First-principles data

Fe3Ni (space group P4/mmm) was studied in r²SCAN, where its C_abs/V of a small sphere in water (400–700 nm) equals 15 μm²/μm³ and its C_abs/V of a small sphere in water (700–1350 nm) equals 5.5 μm²/μm³.
Sr5Ga3 (space group I4/mcm) was studied in r²SCAN, where its worst-axis resistivity scaling figure of merit ρ_0 × λ equals 61.5 ×10⁻¹⁶ Ω m² and its transport spin polarisation equals 26 %.
Within r²SCAN, Ti5Co3 (space group P4/mmm) is found to have a formation enthalpy of -0.3 eV atom⁻¹.
Within r²SCAN+U, Ca4MgNi3Si8O24 (space group C2) is found to have a bulk modulus B of 122 GPa.
Within r²SCAN+rVV10, K2TiI2Cl4 (space group I4/mmm) is found to have a density of states effective mass for electrons of 8.9 m0, a 300 K effective density of conduction-band states N_C of 6.6e+20 cm⁻³, a spacing of the two lowest CBs of 0.00 eV, a hole effective mass m_h* of 1.4 m0, a m_dh* of 2.0 m0 and a N_V (300 K) of 7.2e+19 cm⁻³.
Within r²SCAN, CaBiTaO5 (space group Pbca) is found to have a Bi quadrupolar coupling constant C_Q (absolute value) of 569 MHz, a highest NQR transition frequency for Bi of 93.0 MHz, an electric field gradient V_zz at Ta of -20.3 ×10²¹ V/m², an EFG asymmetry parameter η at the Ta site of 0.64, a Ta quadrupolar coupling constant C_Q (absolute value) of 1560 MHz and a highest NQR transition frequency for Ta of 320 MHz.
PrIrIn5 (space group P4/mmm) was studied in r²SCAN, where its plasma frequency ω_p equals 4.78 eV, its r.m.s. Fermi speed equals 8.71 ×10⁵ m/s, its ρ_0 × λ equals 19.3 ×10⁻¹⁶ Ω m², its minimum plasma frequency equals 4.11 eV, its largest intraband plasma frequency equals 5.08 eV and its electrical resistivity times electron mean free path (ρ·λ) for transport along the best axis equals 17.1 ×10⁻¹⁶ Ω m².
Within r²SCAN, La3Pt8Zn (space group R3m) is found to have a Fermi-level density of states of 0.41 per eV per atom.
Within r²SCAN+rVV10 shifted to the HSE06 gap, C12H16Cl2MnN2O3 (space group P-1) is found to have a principal refractive index at 589 nm (axis inclined 49° to c) of 1.59, an index of refraction at 589 nm along a principal axis tilted 39° from a of 1.72 and a principal refractive index at 589 nm (axis inclined 41° to c) of 1.76.
Hf2IrGa (space group P21/m) was studied in r²SCAN, where its ⟨V_Bader⟩(Hf) equals 14.2 Å3, its ⟨V_Bader⟩(Ir) equals 26.2 Å3 and its ⟨V_Bader⟩(Ga) equals 19.6 Å3.
Within r²SCAN, Tl3WO7 (space group Cmcm) is found to have a C_abs/V of a small sphere in water (400–700 nm) of 5.3 μm²/μm³ and a C_abs/V of a small sphere in water (700–1350 nm) of 7.5 μm²/μm³.
Within r²SCAN, La2MgAl3 (space group R-3m) is found to have a Re(ε) at 633 nm of -2.4 and an optical dielectric constant (imaginary part, 633 nm) of 28.
LaTaN3 (space group P21/c) was studied in r²SCAN, where its hole effective mass at 10 degrees from the crystallographic a direction equals 0.75 m0, its effective mass of holes at 10° to the ab-plane normal equals 1.0 m0 and its hole effective mass along [010] equals 1.6 m0.
Within r²SCAN, Cu8Al (space group I4/mmm) is found to have a Fermi-level density of states of 0.30 per eV per atom.
AsTeCl (space group P3m1) was studied in r²SCAN + spin-orbit coupling, where its magnitude of the valence-band spin splitting equals 190 meV, its spin splitting Δ_CB equals 10 meV and its conduction band spin splitting parameter α_c equals 0.40 eV Å.
Within r²SCAN+rVV10, Eu2SiSe4 (space group P21/m) is found to have an E(VB) − E(VB−1) in the spin channel of the valence-band maximum of 0.00 eV and an energy distance to the opposite-spin VBM of 1.89 eV.
TaPd12In3 (space group P4/mmm) was studied in r²SCAN, where its worst-axis resistivity scaling figure of merit ρ_0 × λ equals 52.9 ×10⁻¹⁶ Ω m².
Within r²SCAN, Ca2FeIr3Si4 (space group P-4m2) is found to have a net magnetization of 0.0 μB per atom.
CH5FO4PSc (space group P212121) was studied in r²SCAN+rVV10, where its electron mass parallel to the a-axis equals 2.5 m0.
Within r²SCAN+rVV10, Tl2OsBr6 (space group I4/mmm) is found to have a 6s orbital population per Tl atom (occupied states) of 2.0, a barycentre of the filled part of the Tl 6s band referenced to the valence band edge E_v of -4.47 eV, a 6p orbital population per Tl atom (occupied states) of 0.8, a 5d orbital population per Os atom (occupied states) of 6.3, a barycentre of the filled part of the Os 5d band referenced to the valence band edge E_v of -3.35 eV and a 4p orbital population per Br atom (occupied states) of 5.3.
Pd15Cu4Ag (space group P4/mmm) was studied in r²SCAN, where its mean net atomic charge of Pd from Bader analysis equals -0.09 e, its mean net atomic charge of Cu from Bader analysis equals 0.31 e and its mean net atomic charge of Ag from Bader analysis equals 0.16 e.
Within r²SCAN, Co2GaGe (space group P4/mmm) is found to have a dip position in the reflection spectrum of 740 nm and a reflectance at the local minimum of the reflection spectrum of 44 %.
Within r²SCAN+rVV10, MnInSn2Se4 (space group P2/m) is found to have an In quadrupolar coupling constant C_Q (absolute value) of 27.8 MHz and a highest NQR transition frequency for In of 4.55 MHz.
Ba2MnPd3As4 (space group P-4m2) was studied in r²SCAN, where its relative change in magnetic moment per unit volumetric strain, (dM/M)/(dV/V) equals 0.42 and its B equals 77.3 GPa.
CdHCl (space group P21/c) was studied in r²SCAN shifted to the HSE06 gap, where its RI (long-wavelength limit) equals 2.01, its electronic contribution to the dielectric constant equals 4.05, its real part of the complex refractive index at 589 nm equals 2.13, its long-wavelength refractive-index anisotropy equals 0.230, its birefringence value (Δn) at λ = 589 nm equals 0.351 and its direct absorption onset at α = 1 μm⁻¹ equals 2.68 eV.
Ca3MgO4 (space group Pmmm) was studied in r²SCAN, where its density of states effective mass for electrons equals 0.70 m0, its 300 K effective density of conduction-band states N_C equals 1.5e+19 cm⁻³, its spacing of the two lowest CBs equals 0.25 eV, its hole effective mass m_h* equals 1.5 m0, its m_dh* equals 3.1 m0 and its N_V (300 K) equals 1.4e+20 cm⁻³.
Cs2InSb (space group Amm2) was studied in r²SCAN+rVV10, where its CBM effective mass equals 0.85 m0.
Na3MoCl6 (space group P-31c) was studied in r²SCAN + spin-orbit coupling, where its magnetocrystalline anisotropy constant equals -0.077 MJ/m³, its magnetic anisotropy energy (MAE) equals -0.12 meV per magnetic atom and its spin part of the magnetisation equals 0.14 T.
Hf3Pt2Si3 (space group Cmcm) was studied in r²SCAN, where its C_abs/V of a small sphere in water (400–700 nm) equals 12 μm²/μm³ and its C_abs/V of a small sphere in water (700–1350 nm) equals 5.2 μm²/μm³.
Sr3TiTa4O15 (space group Pc) was studied in r²SCAN, where its theoretical direct band gap equals 3.44 eV and its theoretical band gap with SOC equals 2.97 eV.
Within r²SCAN+rVV10, Rb2Ag2ZrSe3S (space group P1) is found to have a closest Zr–S contact distance of 2.42 Å, a closest Zr–Se contact distance of 2.55 Å, a closest Ag–S contact distance of 2.56 Å and a closest Rb–S contact distance of 3.50 Å.
Within r²SCAN+U, CaV2O(PO4)2 (space group Pnma) is found to have a closest P–O contact distance of 1.51 Å, a closest V–O contact distance of 1.89 Å and a closest Ca–O contact distance of 2.36 Å.